Computed values

compound  symmetry  system  method  remark  result
(010)-oriented MgCd3O4 surface  Amm2  8.7 Å thick film  PBE  doubtful: it includes the strain energy of another functional's geometry  specific surface energy 1.8 J m-2
Ag2SnTe3  Imm2  -  SevenNet-0 (machine-learned potential)  -  bulk modulus B 31 GPa